Calculated properties

| Formula | Space group | System | Method | Remark | Result |
|---|---|---|---|---|---|
| Mg2SO | P4/mmm | - | GW (G0W0@PBEsol) | - | computed bandgap energy 4.62 eV |
| Cs2ZrPAs | Immm | (100) surface, 7.8 Å film | PBE | - | WF 2.85 eV |
| antiperovskite Sr3SnO | Pm-3m | - | PBE | doubtful | polycrystalline longitudinal sound velocity 4.370 km s⁻¹; shear sound speed (polycrystalline) 2.709 km s⁻¹; θ_D from elastic constants 293.6 K |
| antifluorite Li2Te (110) | Fm-3m | thickness t = 11.5 Å | r²SCAN+D3(BJ) | doubtful: it includes the strain energy of another functional's geometry | surface energy γ 0.49 J m⁻² |